Calculations on YHf2B6 (P6/mmm) with GGA-PBEsol yield a C33 of 432.9 GPa, a C44 of 241.0 GPa, a Poisson's ratio (Voigt–Reuss–Hill average) of 0.131, a longitudinal acoustic velocity (polycrystalline average) of 7.664 km/s, a S-wave velocity of the polycrystalline material of 4.993 km/s and a Debye temperature derived from elastic moduli of 747.7 K. Calculations on Sc3SiO (P4/mbm) with GGA-PBEsol yield a C33 of 194.0 GPa, a C44 of 56.87 GPa, a highest zone-center phonon frequency of the computed cell of 484.5 1/cm, a Poisson's ratio (Voigt–Reuss–Hill average) of 0.261, a longitudinal acoustic velocity (polycrystalline average) of 7.470 km/s and a S-wave velocity of the polycrystalline material of 4.252 km/s. With GGA-PBEsol, we obtain for In3 Li1 Sc3 Si2 (P-62m) a C33 of 76.57 GPa, a C44 of 62.88 GPa, a Poisson's ratio (Voigt–Reuss–Hill average) of 0.341, a longitudinal acoustic velocity (polycrystalline average) of 4.626 km/s, a S-wave velocity of the polycrystalline material of 2.273 km/s and a Debye temperature derived from elastic moduli of 285.8 K. Calculations on Ru1 Zn1 Zr2 (P4/mmm) with GGA-PBEsol yield a C33 of 180.2 GPa, a C44 of 56.72 GPa, a Poisson's ratio (Voigt–Reuss–Hill average) of 0.334, a longitudinal acoustic velocity (polycrystalline average) of 5.180 km/s, a S-wave velocity of the polycrystalline material of 2.585 km/s and a Debye temperature derived from elastic moduli of 333.2 K. With GGA-PBEsol, we obtain for C2 S1 Ti4 Zn1 (P-6m2) a C33 of 268.5 GPa, a C44 of 67.54 GPa, a Poisson's ratio (Voigt–Reuss–Hill average) of 0.246, a longitudinal acoustic velocity (polycrystalline average) of 7.396 km/s, a S-wave velocity of the polycrystalline material of 4.290 km/s and a Debye temperature derived from elastic moduli of 606.2 K. Calculations on V4GaSnC2 (P-6m2) with HSE12 yield a C33 of 307.1 GPa, a C44 of 147.2 GPa, a Poisson's ratio (Voigt–Reuss–Hill average) of 0.262, a longitudinal acoustic velocity (polycrystalline average) of 6.915 km/s, a S-wave velocity of the polycrystalline material of 3.928 km/s and a Debye temperature derived from elastic moduli of 564.4 K. Calculations on SrPdCl4 (I4/mcm) with HSEsol yield a C33 of 72.79 GPa, a C44 of 14.57 GPa, a highest zone-center phonon frequency of the computed cell of 327.9 1/cm, a Poisson's ratio (Voigt–Reuss–Hill average) of 0.331, a longitudinal acoustic velocity (polycrystalline average) of 4.048 km/s and a S-wave velocity of the polycrystalline material of 2.036 km/s. Calculations on Au1 La3 Zn2 (P4/mmm) with GGA-PBEsol yield a C33 of 75.57 GPa, a C44 of 31.90 GPa, a direction-averaged Drude plasma frequency of 4.314 eV, a basal-plane Drude plasma energy ħω_p of 4.549 eV, a Drude plasma frequency for light polarized along c of 3.800 eV and a directionally averaged resistivity–mean free path product of 13.01 10⁻¹⁶ Ω m². With r²SCAN, we obtain for Ge5 Pb1 Sn2 (R3m) a C33 of 107.3 GPa, a C44 of 27.31 GPa, a Poisson's ratio (Voigt–Reuss–Hill average) of 0.258, a longitudinal acoustic velocity (polycrystalline average) of 3.903 km/s, a S-wave velocity of the polycrystalline material of 2.230 km/s and a Debye temperature derived from elastic moduli of 242.5 K. With GGA-PBEsol, we obtain for Al3 Cu1 Ir1 Ni1 Zr3 (P-6) a C33 of 188.3 GPa, a C44 of 104.6 GPa, a Poisson's ratio (Voigt–Reuss–Hill average) of 0.292, a longitudinal acoustic velocity (polycrystalline average) of 5.719 km/s, a S-wave velocity of the polycrystalline material of 3.102 km/s and a Debye temperature derived from elastic moduli of 406.4 K. With GGA-PBEsol, we obtain for O4 Pt1 Sr3 (I4/mmm) a C33 of 141.1 GPa, a C44 of 8.49 GPa and a Poisson's ratio (Voigt–Reuss–Hill average) of 0.331. Calculations on Ti6BP2 (P-62m) with GGA-PBEsol yield a C33 of 284.8 GPa, a C44 of 130.9 GPa, a Poisson's ratio (Voigt–Reuss–Hill average) of 0.221, a longitudinal acoustic velocity (polycrystalline average) of 8.281 km/s, a S-wave velocity of the polycrystalline material of 4.957 km/s and a Debye temperature derived from elastic moduli of 683.8 K.